compound & space group & method & result & measured \\
\hline
RbMnGeBr$_{5}$ & C2/c & r²SCAN+U+rVV10 & electron effective mass m$_{n}$* (density of states) 1.5 mₑ; conduction band effective density of states N$_{c}$ at 300 K 4.4e+19 cm⁻³; ΔE to next CB (same spin) 0.11 eV; m$_{h}$* 0.80 mₑ; hole DOS mass m$_{dh}$ 1.7 mₑ; effective density of states in the valence band at 300 K 5.7e+19 cm⁻³ & - \\
gamma-B & - & DFT-r2SCAN & electron effective mass m$_{n}$* (density of states) 1.7 mₑ; conduction band effective density of states N$_{c}$ at 300 K 5.6e+19 cm⁻³; energy separation to the next conduction band 0.00 eV; m$_{h}$* 0.63 mₑ; hole DOS mass m$_{dh}$ 1.8 mₑ; effective density of states in the valence band at 300 K 6.2e+19 cm⁻³ & B (β-rhombohedral, R-3m): hole mass 1.8 m_e \\
LaAmCl$_{6}$ & P-6 & r²SCAN+rVV10 & electron effective mass m$_{n}$* (density of states) 16 mₑ; conduction band effective density of states N$_{c}$ at 300 K 1.7e+21 cm⁻³; ΔE to next CB (same spin) 3.10 eV; energy offset to the CBM of the other spin channel 2.60 eV; m$_{h}$* 6.0 mₑ; hole DOS mass m$_{dh}$ 3.4 mₑ & - \\
BaAl2GeS6 & P1 & DFT-r2SCAN & electron effective mass m$_{n}$* (density of states) 2.8 mₑ; conduction band effective density of states N$_{c}$ at 300 K 1.2e+20 cm⁻³; energy separation to the next conduction band 0.07 eV; m$_{h}$* 2.1 mₑ; hole DOS mass m$_{dh}$ 3.3 mₑ; effective density of states in the valence band at 300 K 1.5e+20 cm⁻³ & - \\
CsAlF4·2H2O & C2/c & DFT-r2SCAN & electron effective mass m$_{n}$* (density of states) 0.51 mₑ; conduction band effective density of states N$_{c}$ at 300 K 9.1e+18 cm⁻³; energy separation to the next conduction band 1.68 eV; m$_{h}$* 16 mₑ; hole DOS mass m$_{dh}$ 13 mₑ; effective density of states in the valence band at 300 K 1.1e+21 cm⁻³ & - \\
Sr$_{4}$PtO$_{6}$ & R-3c & DFT-r2SCAN & electron effective mass m$_{n}$* (density of states) 11 mₑ; conduction band effective density of states N$_{c}$ at 300 K 8.6e+20 cm⁻³; energy separation to the next conduction band 0.00 eV; m$_{h}$* 3.2 mₑ; hole DOS mass m$_{dh}$ 4.2 mₑ; effective density of states in the valence band at 300 K 2.2e+20 cm⁻³ & - \\
C6H4F2O & P212121 & r²SCAN+rVV10 & electron effective mass m$_{n}$* (density of states) 4.5 mₑ; conduction band effective density of states N$_{c}$ at 300 K 2.4e+20 cm⁻³; energy separation to the next conduction band 0.00 eV; m$_{h}$* 10 mₑ; hole DOS mass m$_{dh}$ 14 mₑ; effective density of states in the valence band at 300 K 1.4e+21 cm⁻³ & - \\
hexagonal K$_{3}$Sb & - & r²SCAN+rVV10 & electron effective mass m$_{n}$* (density of states) 0.18 mₑ; conduction band effective density of states N$_{c}$ at 300 K 1.8e+18 cm⁻³; energy separation to the next conduction band 1.94 eV; m$_{h}$* 4.2 mₑ; hole DOS mass m$_{dh}$ 25 mₑ; effective density of states in the valence band at 300 K 3.1e+21 cm⁻³ & - \\
Ta$_{4}$OTe$_{9}$I$_{4}$ & C2/c & r²SCAN+rVV10 & electron effective mass m$_{n}$* (density of states) 3.2 mₑ; conduction band effective density of states N$_{c}$ at 300 K 1.4e+20 cm⁻³; energy separation to the next conduction band 0.00 eV; m$_{h}$* 1.6 mₑ; hole DOS mass m$_{dh}$ 3.7 mₑ; effective density of states in the valence band at 300 K 1.8e+20 cm⁻³ & - \\
Cs3Rb3Bi2 & P3m1 & r²SCAN+rVV10 & electron effective mass m$_{n}$* (density of states) 0.14 mₑ; conduction band effective density of states N$_{c}$ at 300 K 1.4e+18 cm⁻³; energy separation to the next conduction band 1.85 eV; m$_{h}$* 1.9 mₑ; hole DOS mass m$_{dh}$ 3.7 mₑ; effective density of states in the valence band at 300 K 1.8e+20 cm⁻³ & - \\
Na14Mg2O9 & P-3 & DFT-r2SCAN & electron effective mass m$_{n}$* (density of states) 0.39 mₑ; conduction band effective density of states N$_{c}$ at 300 K 6e+18 cm⁻³; energy separation to the next conduction band 1.83 eV; m$_{h}$* 30 mₑ; hole DOS mass m$_{dh}$ 23 mₑ; effective density of states in the valence band at 300 K 2.7e+21 cm⁻³ & - \\
SrVO$_{3}$ & P-1 & r²SCAN+U & electron effective mass m$_{n}$* (density of states) 14 mₑ; conduction band effective density of states N$_{c}$ at 300 K 1.3e+21 cm⁻³; ΔE to next CB (same spin) 0.04 eV; m$_{h}$* 14 mₑ; hole DOS mass m$_{dh}$ 11 mₑ; effective density of states in the valence band at 300 K 9.1e+20 cm⁻³ & - \\
C$_{16}$H$_{15}$N$_{2}$O$_{3}$P & P-1 & r²SCAN+rVV10 & electron effective mass m$_{n}$* (density of states) 8.2 mₑ; conduction band effective density of states N$_{c}$ at 300 K 5.9e+20 cm⁻³; energy separation to the next conduction band 0.00 eV; m$_{h}$* 15 mₑ; hole DOS mass m$_{dh}$ 10 mₑ; effective density of states in the valence band at 300 K 8.5e+20 cm⁻³ & - \\
BiCuS$_{2}$ & R-3m & r²SCAN+rVV10 & electron effective mass m$_{n}$* (density of states) 0.43 mₑ; conduction band effective density of states N$_{c}$ at 300 K 7e+18 cm⁻³; energy separation to the next conduction band 1.21 eV; m$_{h}$* 0.90 mₑ; hole DOS mass m$_{dh}$ 5.9 mₑ; effective density of states in the valence band at 300 K 3.6e+20 cm⁻³ & - \\
C$_{10}$H$_{15}$ClN$_{4}$OSZn & P-1 & r²SCAN+rVV10 & electron effective mass m$_{n}$* (density of states) 11 mₑ; conduction band effective density of states N$_{c}$ at 300 K 9.5e+20 cm⁻³; energy separation to the next conduction band 0.19 eV; m$_{h}$* 6.9 mₑ; hole DOS mass m$_{dh}$ 5.8 mₑ; effective density of states in the valence band at 300 K 3.5e+20 cm⁻³ & - \\
Mg$_{6}$MnVO$_{8}$ & P4/mmm & r²SCAN+U & electron effective mass m$_{n}$* (density of states) 0.37 mₑ; conduction band effective density of states N$_{c}$ at 300 K 5.5e+18 cm⁻³; ΔE to next CB (same spin) 1.16 eV; m$_{h}$* 4.7 mₑ; hole DOS mass m$_{dh}$ 7.4 mₑ; effective density of states in the valence band at 300 K 5.1e+20 cm⁻³ & - \\
Na$_{2}$HoYS$_{4}$ & P2/m & DFT-r2SCAN & electron effective mass m$_{n}$* (density of states) 1.2 mₑ; conduction band effective density of states N$_{c}$ at 300 K 3.3e+19 cm⁻³; energy separation to the next conduction band 0.01 eV; m$_{h}$* 1.0 mₑ; hole DOS mass m$_{dh}$ 2.1 mₑ; effective density of states in the valence band at 300 K 7.4e+19 cm⁻³ & - \\
C$_{16}$H$_{12}$ClN$_{3}$S & P-1 & r²SCAN+rVV10 & electron effective mass m$_{n}$* (density of states) 9.7 mₑ; conduction band effective density of states N$_{c}$ at 300 K 7.5e+20 cm⁻³; energy separation to the next conduction band 0.02 eV; m$_{h}$* 3.1 mₑ; hole DOS mass m$_{dh}$ 4.0 mₑ; effective density of states in the valence band at 300 K 2e+20 cm⁻³ & - \\
SrTaO$_{2}$N & Ama2 & DFT-r2SCAN & electron effective mass m$_{n}$* (density of states) 1.4 mₑ; conduction band effective density of states N$_{c}$ at 300 K 4.3e+19 cm⁻³; energy separation to the next conduction band 0.00 eV; m$_{h}$* 1.2 mₑ; hole DOS mass m$_{dh}$ 3.1 mₑ; effective density of states in the valence band at 300 K 1.4e+20 cm⁻³ & - \\
BaSr$_{3}$S$_{4}$ & Cmmm & r²SCAN+rVV10 & electron effective mass m$_{n}$* (density of states) 0.81 mₑ; conduction band effective density of states N$_{c}$ at 300 K 1.8e+19 cm⁻³; energy separation to the next conduction band 0.03 eV; m$_{h}$* 0.93 mₑ; hole DOS mass m$_{dh}$ 1.8 mₑ; effective density of states in the valence band at 300 K 6.1e+19 cm⁻³ & - \\
Cs$_{6}$ZnBr$_{8}$ & R-3 & r²SCAN+rVV10 & electron effective mass m$_{n}$* (density of states) 0.62 mₑ; conduction band effective density of states N$_{c}$ at 300 K 1.2e+19 cm⁻³; energy separation to the next conduction band 1.18 eV; m$_{h}$* 13 mₑ; hole DOS mass m$_{dh}$ 16 mₑ; effective density of states in the valence band at 300 K 1.6e+21 cm⁻³ & - \\
Ce$_{2}$Br$_{5}$Cl & Pm & r²SCAN+U & electron effective mass m$_{n}$* (density of states) 31 mₑ; conduction band effective density of states N$_{c}$ at 300 K 4.3e+21 cm⁻³; ΔE to next CB (same spin) 0.00 eV; energy offset to the CBM of the other spin channel 0.89 eV; m$_{h}$* 31 mₑ; hole DOS mass m$_{dh}$ 19 mₑ & - \\
BaAg$_{2}$Se$_{2}$ & I4$_{1}$/amd & r²SCAN+rVV10 & electron effective mass m$_{n}$* (density of states) 0.76 mₑ; conduction band effective density of states N$_{c}$ at 300 K 1.7e+19 cm⁻³; energy separation to the next conduction band 0.00 eV; m$_{h}$* 0.70 mₑ; hole DOS mass m$_{dh}$ 1.8 mₑ; effective density of states in the valence band at 300 K 5.9e+19 cm⁻³ & - \\
cryolite-type Na$_{3}$MnF$_{6}$ & - & r²SCAN+U & electron effective mass m$_{n}$* (density of states) 13 mₑ; conduction band effective density of states N$_{c}$ at 300 K 1.1e+21 cm⁻³; ΔE to next CB (same spin) 0.00 eV; energy offset to the CBM of the other spin channel 2.09 eV; m$_{h}$* 47 mₑ; hole DOS mass m$_{dh}$ 19 mₑ & - \\